gaseous SiH2(NCO)⁻, singlet, anion of: dihydrido(isocyanato)silicon / ωB97X-D3(BJ) / Si partial atomic charge (Hirshfeld) -0.20 e / Hirshfeld atomic charge of each H -0.15 e / Hirshfeld charge on the isocyanato ligand -0.49 e
gaseous SiFI3, name: fluorotriiodosilane / ωB97X-D3(BJ) / Si partial atomic charge (Hirshfeld) 0.27 e / F partial atomic charge (Hirshfeld) -0.18 e / Hirshfeld atomic charge of each I -0.03 e
gaseous SiMeBr3, name: tribromo(methyl)silane / ωB97X-D3(BJ) / Si partial atomic charge (Hirshfeld) 0.30 e / Hirshfeld (stockholder) charge of the coordinated methyl group -0.04 e / Hirshfeld atomic charge of each Br -0.09 e
gaseous SiH2(NMe2)⁺, singlet, cation of: (dimethylamido)dihydridosilicon / ωB97X-D3(BJ) / Si partial atomic charge (Hirshfeld) 0.70 e / Hirshfeld charge per terminal H on the central Si atom 0.01 e / Hirshfeld (stockholder) charge on the dimethylamido moiety 0.27 e
gaseous SiF2BrI⁻, doublet, anion of: bromodifluoroiodosilane / ωB97X-D3(BJ) / Si partial atomic charge (Hirshfeld) 0.22 e / Hirshfeld atomic charge of each F -0.24 e / Br partial atomic charge (Hirshfeld) -0.34 e / I partial atomic charge (Hirshfeld) -0.39 e / Hirshfeld spin population on the Si atom 0.46 / spin population (Hirshfeld) of each fluorine atom 0.02
gaseous SiMe2(CF3), name: dimethyl(trifluoromethyl)silicon / ωB97X-D3(BJ) / Si partial atomic charge (Hirshfeld) 0.28 e / Hirshfeld charge per methyl ligand -0.05 e / sum of Hirshfeld atomic charges over the CF3 group -0.18 e / Hirshfeld spin population on the Si atom 0.76 / Hirshfeld spin population per CH3 ligand 0.08 / Hirshfeld-integrated spin density ρ<sub>s</sub> on the trifluoromethyl group 0.07
gaseous SiEt(OMe)3⁺, doublet, cation of: ethyltrimethoxysilane / ωB97X-D3(BJ) / Si partial atomic charge (Hirshfeld) 0.63 e / ethyl group Hirshfeld charge q(Et) 0.37 e / Hirshfeld charge on each methoxy ligand 0.00 e / Hirshfeld spin population on the Si atom 0.13 / Hirshfeld-integrated spin density on the ethyl moiety 0.67 / ρ<sub>spin</sub>(Hirshfeld) per OMe ligand 0.07
gaseous SiCl2(NH2)2⁺, doublet, cation of: diaminodichlorosilane / ωB97X-D3(BJ) / Si partial atomic charge (Hirshfeld) 0.49 e / Hirshfeld atomic charge of each Cl 0.01 e / q<sub>Hirshfeld</sub> per amido ligand 0.24 e / Hirshfeld spin population on the Si atom 0.02 / spin population (Hirshfeld) of each chlorine atom 0.00 / Hirshfeld spin population per amido ligand 0.49